Calculated properties

## amorphous InGaZnO$_{4}$ generated with a cooling rate of 270 K/ps, O atom (neighbours Ga at 1.84 Å (which has 4 O), In at 2.07 Å (5 O), In at 2.17 Å (5 O)), defect-free quenched configuration #1, spectral broadening 1 eV, measured ZnO peak used as the energy calibration standard
r²SCAN with half a core hole results
remark: not checked against measurements; a learned potential made the glass
oxygen K-edge photoabsorption cross section at peak 1 of 5: 1.09 Mb
oxygen K-edge photoabsorption cross section at peak 2 of 5: 0.98 Mb
O K-edge XANES peak cross-section (peak 3 of 5): 0.91 Mb
absolute height of the 4th of 5 oxygen K-edge XAS peaks: 0.64 Mb
absolute height of the 5th of 5 oxygen K-edge XAS peaks: 0.56 Mb